transition-state theory on r2SCAN+rVV10 (no better than guessing on published processes) predicts that the initial uptake of (cyclopentadienyl)tris(dimethylamido)hafnium after the inhibitor C6H6 (100 Pa; a full layer wherever it stays) on clean (110) surface of tungsten in comparison with amorphous SiO2 bearing 4.1 OH per square nanometer (P_prec = 10 Pa) (remark: this method missed its lab check on sticking probabilities; first steps on ideal surfaces, not a film's selectivity; one patch of a glass that a learned potential made; the slab has a lower form; this approach missed its lab check on selectivity; uptake on W(110) is rough) has a log10 of the uptake selectivity for W(110) over SiO2 (ratio of rates) at 150 °C of -18.0, a log10 of the uptake selectivity for W(110) over SiO2 (ratio of rates) at 250 °C of -16.7 and a log10 of the uptake selectivity for W(110) over SiO2 (ratio of rates) at 350 °C of -15.8.